Calculations on Li3Mg2AuO6 (space group C2/m, #12) with HSE06 yield a calculated bandgap of 3.57 eV.
Calculations on Au6Zn5Sn (space group P2/m, #10) with r2SCAN yield a calculated bandgap of 0.00 eV.